crystal; symmetry; method; remark; result
KNi3(PO4)(P2O7); P2_1/c, monoclinic; r2SCAN+U; the magnetic order is undecided; magnetization M 0.00 μB/atom
Ti7Ni3; P4/mmm, tetragonal; DFT (r2SCAN); -; atomic volume 14.7 A^3/atom